DFT results

[BEEF-vdW on rev-vdW-DF2 geometries] clean Ni(111), ordered monolayer of the carboxylic acid C12H24O2 (R-COOH → RCOO* + ½ H2, R = undecyl), areal density 3.85 nm⁻², 1-molecule supercell (remark: not checked against measurements; uncertain by about 0.2 μB): adsorption-induced change in the spin magnetic moment of the ferromagnetic slab = 0.2 μB per molecule